compound & space group & system & functional & result \\
\hline
Sc3Si & Pnma, #62 & (1 1 0)-oriented surface, 8.2 Å film & r²SCAN & mean nearest-neighbor separation 2.739 Å; film thickness measured between the outermost atomic centers 7.126 Å; shortest nearest-neighbor distance 2.682 Å \\
ordered Mg0.2Hg0.8S0.2Te0.8 & Imm2, #44 & - & GGA-PBEsol & cell volume per atom 32.0 Å³/atom \\
HfTa3C2As2 & P3m1, #156 & (11-20)-oriented surface, 5.0 Å film & PET-OMat-S (machine-learned potential) & γ_surf 2.05 J/m² \\
monoclinic lanthanum tantalate & - & Pb_{Ta} defect, 25% Pb & AM05 & total magnetic moment per cell 1 Bohr magnetons; highest spin moment of any atom 0.409 Bohr magnetons \\